Computed values

ScPd5Te (P4/mmm, no. 123) by r²SCAN -> plasma frequency 2.53 eV, rms Fermi velocity 2.89 ×10⁵ m/s, resistivity times mean free path 25.0 ×10⁻¹⁶ Ω m², lowest plasma frequency 2.25 eV, highest plasma frequency 2.66 eV, resistivity times mean free path along best axis 21.2 ×10⁻¹⁶ Ω m²
CaYAl3O7 (Cmm2) by HSE06 -> computed band gap 5.94 eV